## monoclinic hafnia, substitutional vanadium on the hafnium site, spin magnetic moments of 0 and 1 μB in charge states +1 and 0, respectively
DD-r2SCAN results
remark: the host also self-traps holes; such values missed their lab check
vertical emission energy for radiative capture of a hole by the defect in charge state 0: 0.79 eV
Franck-Condon photoionization energy for hole release from charge +1: 3.11 eV

## beta-Si3N4 [P63/m], Ge on Si's site next to a vacancy of N, on the N site with 3 Si neighbours at a mean 1.74 Å, net spin 0 μB at charge +1 and 1 μB at charge 0, in a metastable form at charge 0
HISS results
remark: such values missed their lab check
vertical luminescence energy for conduction-band electron capture, initial defect charge +1: 1.69 eV
vertical absorption energy for exciting an electron from the defect at charge 0 to the conduction band: 3.49 eV
vertical emission energy for radiative capture of a hole by the defect in charge state 0: 3.13 eV
Franck-Condon photoionization energy for hole release from charge +1: 4.93 eV

## diamond cubic silicon [#227], hafnium interstitial (Hf_i), spin magnetic moments of 3 and 2 μB in charge states +1 and 0, respectively
DD-r2SCAN results
remark: the spin is unsure; such values missed their lab check
vertical luminescence energy for conduction-band electron capture, initial defect charge +1: 0.25 eV
vertical absorption energy for exciting an electron from the defect at charge 0 to the conduction band: 0.36 eV
vertical emission energy for radiative capture of a hole by the defect in charge state 0: 0.79 eV
Franck-Condon photoionization energy for hole release from charge +1: 0.90 eV